Simulation summary

TS of the ligand exchange SnCl<sub>4</sub>(g) + GeH<sub>4</sub>(g) → SnHCl<sub>3</sub>(g) + GeH<sub>3</sub>Cl(g), singlet path by ωB97X-D3(BJ) => forming Ge–Cl bond length 2.52 angstrom, Mayer bond order of the incipient Ge···Cl bond 0.47
elementary step H<sub>2</sub>* + Cl* → HCl* + H* on NiAl(100) with Al termination by harmonic transition-state theory on RPBE//rev-vdW-DF2 (remark: only an estimate, as no saddle converged; a reactant or product has no intact minimum) => log10 of the site-normalized forward rate constant in s⁻¹ at unit coverages, 200 °C -5.5, log10 of the site-normalized forward rate constant in s⁻¹ at unit coverages, 300 °C -2.9, log10 of the site-normalized forward rate constant in s⁻¹ at unit coverages, 400 °C -1.0